Calculated properties

r2SCAN predicts that Ba3IrO6 in Fm-3m (remark: has imaginary modes) has a maximum imaginary frequency in the phonon spectrum (given as negative) of -147 cm-1 and an ω_max of 777 cm-1.
r2SCAN gives BaNb2O3(PO4)2 in R-3m (remark: has imaginary modes) a maximum imaginary frequency in the phonon spectrum (given as negative) of -102 cm-1, an ω_max of 1197 cm-1 and a zone-center wavenumber ν_LO of the highest longitudinal mode of 1197 cm-1.
r²SCAN+rVV10 gives Au(O2)F in C222_1 (remark: has imaginary modes) a maximum imaginary frequency in the phonon spectrum (given as negative) of -27 cm-1 and an ω_max of 1108 cm-1.
r2SCAN gives Zr6Pd7Ga16 in Fm-3m (remark: has imaginary modes) a maximum imaginary frequency in the phonon spectrum (given as negative) of -44 cm-1 and an ω_max of 254 cm-1.
r²SCAN+rVV10 predicts that AgP3S6 in P2/c (remark: has imaginary modes) has a maximum imaginary frequency in the phonon spectrum (given as negative) of -93 cm-1, an ω_max of 658 cm-1 and a zone-center wavenumber ν_LO of the highest longitudinal mode of 658 cm-1.
r²SCAN+rVV10 predicts that Y3Ag3ZrSe8 in R-3m (remark: has imaginary modes) has a maximum imaginary frequency in the phonon spectrum (given as negative) of -23 cm-1, an ω_max of 233 cm-1 and a zone-center wavenumber ν_LO of the highest longitudinal mode of 233 cm-1.
r2SCAN predicts that ordered GaAl2O5 in Pnnm (remark: has imaginary modes) has a maximum imaginary frequency in the phonon spectrum (given as negative) of -40 cm-1 and an ω_max of 961 cm-1.
r2SCAN predicts that MgMo2O7 in P2_1 (remark: has imaginary modes) has a maximum imaginary frequency in the phonon spectrum (given as negative) of -67 cm-1, an ω_max of 1020 cm-1 and a zone-center wavenumber ν_LO of the highest longitudinal mode of 1020 cm-1.
r²SCAN+U gives MnTi2F9 in C2/m (remark: has imaginary modes) a maximum imaginary frequency in the phonon spectrum (given as negative) of -177 cm-1.
r2SCAN predicts that Sr2BiRhO6 in C2/m (remark: has imaginary modes) has a maximum imaginary frequency in the phonon spectrum (given as negative) of -75 cm-1.
r²SCAN+U predicts that NbVO4 in I41md (remark: has imaginary modes) has a maximum imaginary frequency in the phonon spectrum (given as negative) of -59 cm-1 and an ω_max of 820 cm-1.
r²SCAN+U gives CaCoTeO5 in C2/c (remark: has imaginary modes) a maximum imaginary frequency in the phonon spectrum (given as negative) of -50 cm-1 and an ω_max of 789 cm-1.
r²SCAN+rVV10 predicts that ScSe5 in Cmcm (remark: has imaginary modes) has a maximum imaginary frequency in the phonon spectrum (given as negative) of -12 cm-1 and an ω_max of 327 cm-1.
r²SCAN+rVV10 gives RbFeS2 in Immm (remark: has imaginary modes) a maximum imaginary frequency in the phonon spectrum (given as negative) of -13 cm-1, an ω_max of 409 cm-1 and a zone-center wavenumber ν_LO of the highest longitudinal mode of 402 cm-1.
r2SCAN gives SrNb2V2O11 in Cm (remark: has imaginary modes) a maximum imaginary frequency in the phonon spectrum (given as negative) of -41 cm-1, an ω_max of 1015 cm-1 and a zone-center wavenumber ν_LO of the highest longitudinal mode of 1013 cm-1.
r2SCAN gives K2W2O7 in P2_1/c (remark: has imaginary modes) a maximum imaginary frequency in the phonon spectrum (given as negative) of -56 cm-1, an ω_max of 995 cm-1 and a zone-center wavenumber ν_LO of the highest longitudinal mode of 927 cm-1.
r2SCAN gives post-aragonite SrCO3 (remark: has imaginary modes) a maximum imaginary frequency in the phonon spectrum (given as negative) of -65 cm-1, an ω_max of 1557 cm-1 and a zone-center wavenumber ν_LO of the highest longitudinal mode of 1557 cm-1.
r2SCAN gives Ca6AlN5 in P6_3/mcm (remark: has imaginary modes) a maximum imaginary frequency in the phonon spectrum (given as negative) of -15 cm-1, an ω_max of 829 cm-1 and a zone-center wavenumber ν_LO of the highest longitudinal mode of 829 cm-1.
r2SCAN gives Sr2PtTiO6 in I4/m (remark: has imaginary modes) a maximum imaginary frequency in the phonon spectrum (given as negative) of -28 cm-1 and an ω_max of 831 cm-1.
r²SCAN+U predicts that Ba2CaCo2O6 in R-3m (remark: has imaginary modes) has a maximum imaginary frequency in the phonon spectrum (given as negative) of -122 cm-1, an ω_max of 795 cm-1 and a zone-center wavenumber ν_LO of the highest longitudinal mode of 774 cm-1.
r2SCAN predicts that Sr4Zr3O10 in I4/mmm (remark: has imaginary modes) has a maximum imaginary frequency in the phonon spectrum (given as negative) of -176 cm-1 and an ω_max of 851 cm-1.
r2SCAN gives Sr3CuNb2O9 in C2/m (remark: has imaginary modes) a maximum imaginary frequency in the phonon spectrum (given as negative) of -114 cm-1, an ω_max of 850 cm-1 and a zone-center wavenumber ν_LO of the highest longitudinal mode of 844 cm-1.
r²SCAN+U gives K3NaFe2O8 in P-3m1 (remark: has imaginary modes) a maximum imaginary frequency in the phonon spectrum (given as negative) of -35 cm-1, an ω_max of 964 cm-1 and a zone-center wavenumber ν_LO of the highest longitudinal mode of 961 cm-1.
r2SCAN predicts that Ti3Ni4 in R-3 (remark: has imaginary modes) has a maximum imaginary frequency in the phonon spectrum (given as negative) of -31 cm-1 and an ω_max of 294 cm-1.